Calculated properties

Formula, Case, Method, Remark, Shortest C–Mo bond length between adsorbate and surface [Å], Internal C-O bond length of the adsorbate [Å]
CO adsorbed on Mo(110) precovered with 10.7 N per nm², 1.12 nm² cell, rev-vdW-DF2, the layer has a lower arrangement that the search missed, 2.06, 1.15